DFT results

crystal & space group & case & method & result \\
\hline
Co6Cu2AgAl6 & Fmmm & - & BEEF-vdW & magnetic moment per atom 0.47 μ_B/atom \\
Sn2F3Cl & No. 198 & Se substitutional on Cl, 1/4 substitution & DFT (r2SCAN) & cell spin magnetic moment 1 μ_B \\
B2 ThSe (110) & - & d_slab = 20.4 Å & r2SCAN+SOC & E_vac − EF 2.42 eV \\
Mn4N3 & No. 139 & Sn substitutional on Mn (5-fold site), 1/20 substitution & DFT (r2SCAN) & density of states within about 0.4 eV of the Fermi energy 0.362 states/eV per atom; spin polarisation in the vicinity of the Fermi level 37.99 %; cell spin magnetic moment 0.445 μ_B; largest on-site spin moment 3.663 μ_B \\